PET-OMat-S (machine-learned potential) gives NaLiClI (space group Cc) an energy of mixing from Li2ClI and Na2ClI in the I-42d structure of -2.953 meV/atom.